With DFT (PBEsol), we obtain for Sc3NiZn2 (P-3m1) an energy of formation of -0.40 eV per atom.

Calculations on CrFe2Ru (I4/mmm) with BEEF-vdW (remark: doubtful: it includes the strain energy of another functional's geometry) yield an energy of formation of 0.15 eV per atom.